Computed values

We ran HSE06 ΔSCF on r²SCAN+rVV10 geometries on an N atom (bonded to 2 C and Si, and to Zn of the surface) of intact adsorbed SiH3(NMe2) on clean amorphous InGaZnO4 surface (areal coverage of 0.86 per square nanometer) (remark: its lab check passed, but had no case like this; one small patch, and a learned potential made the glass; at best metastable, as a reacted form is lower) and found that its N 1s XPS peak position on a binding-energy scale zeroed at the adsorbate-free surface's vacuum level and calibrated with one measured line is 404.61 eV.

When the gas-phase reaction HfCpCl3 + C6H5OH → Hf(OC6H5)CpCl2 + HCl (second reactant: a molecular model of a phenolic hydroxyl; surface modeled: an oxidised carbon mask, or a resist) is calculated with transition-state theory with Eckart tunneling on r²SCAN-D4//ωB97X-D3(BJ) (remark: not checked against measurements), the decadic logarithm of the reaction rate constant in cm³ per molecule per second at 100 °C in the high-pressure limit is -18.9, the decadic logarithm of the reaction rate constant in cm³ per molecule per second at 200 °C in the high-pressure limit is -18.4, the decadic logarithm of the reaction rate constant in cm³ per molecule per second at 300 °C in the high-pressure limit is -18.0 and the decadic logarithm of the reaction rate constant in cm³ per molecule per second at 400 °C in the high-pressure limit is -17.8.

When a Si vacancy with added 3 H near the interface of SiO2 on Si(001) (model 3) (at a depth of 3.4 Å in the Si from interface 1) is calculated with DFT-r2SCAN (remark: one site in one model; shallow levels aren't counted), the thermodynamically stable charge state with the Fermi level at the Si valence band maximum is 0.00 e and the equilibrium defect charge for the Fermi level at E_C of Si is -1 e.

We ran DFT-r2SCAN on an O atom (bonded to 3 In; 2.70 Å from the defect) (the lower in coupling of 2 such) at an O vacancy (charge 0; the missing O was bonded to 3 In; nearest metals In at 1.8 Å, In at 2.3 Å, In at 2.3 Å, In at 3.1 Å and In at 3.6 Å) in amorphous In-Ga-Zn oxide (In:Ga:Zn = 10:1:1) (remark: such values missed their lab check; a learned potential made the glass; it may ionize in a larger cell) and found that its ¹⁷O quadrupolar coupling constant C_Q is 4.85 MHz and its quadrupolar asymmetry parameter η_Q is 0.27.

We ran r²SCAN+rVV10 on wurtzite GaN alloyed with Be at 8.33% of the metal sites and O at 8.33% of the non-metal sites (σ = 0, Ga44Be4N44O4 SQS (one configuration), lowest path found for P reversal of 48 f.u., no constraint on the path) and found that its volume per cation site at the transition state is 22.53 Å^3, its axial ratio c/a at the transition state is 1.646 and its computed band gap E_g (at the transition state) is 2.29 eV.

We ran HISS on boron at an interstitial site in zinc-blende SiGe (No. 216) (ordered alloy, total magnetic moment 0 μB for q = +1 and 1 μB for q = 0, metastable configuration for q = +1) (remark: one charge is never the lowest (negative U)) and found that its mass-weighted displacement ΔQ between charge states +1 and 0 is 3.01 amu^½ Å and its max. atomic displacement, +1/0 is 0.33 Å.

We ran DFT-HSE06 on a zinc dopant on a silicon site in β-Si3N4 (energetically preferred configuration in each charge state) (remark: not checked against measurements) and found that its formation energy relative to the unstrained crystal at -1.5% hydrostatic volume strain, charge -2, Fermi energy at the valence band edge is 226 meV, its formation energy relative to the unstrained crystal at +1.5% hydrostatic volume strain, charge -2, Fermi energy at the valence band edge is -227 meV, its formation enthalpy change of the defect in charge state -2 with -2% equibiaxial strain in the (001) plane, Fermi energy at the valence-band edge is 388 meV, its formation enthalpy change of the defect in charge state -2 with +2% equibiaxial strain in the (001) plane, Fermi energy at the valence-band edge is -441 meV, its formation energy at -1% strain under [100] uniaxial stress relative to the unstrained crystal, charge state -2, energetically most favourable orientation, Fermi level at the valence band maximum is 13 meV and its formation energy at +1% strain under [100] uniaxial stress relative to the unstrained crystal, charge state -2, energetically most favourable orientation, Fermi level at the valence band maximum is -92 meV.

When aluminum at an interstitial site in InP is calculated with r²SCAN+rVV10, the Bader charge on Al for defect charge state q = +3 is 2.18 e, the Bader charge on Al for defect charge state q = +2 is 1.97 e and the Bader charge on Al for defect charge state q = +1 is 1.76 e.